formula	space group	system	method	average DOS within approximately ±0.4 eV of the Fermi level [states/eV per atom]
Ti<sub>3</sub>Cr<sub>2</sub>Si<sub>3</sub>	#193	-	r2SCAN	0.698
Pt<sub>2</sub>Ga<sub>2</sub>Al	#164	Si-on-Ga substitution, 1 of 18 replaced	PBEsol	0.200
SrCa<sub>2</sub>YPt	#123	-	HSE06	0.648
Pd<sub>5</sub>S<sub>2</sub>	#2	-	r2SCAN+SOC	0.561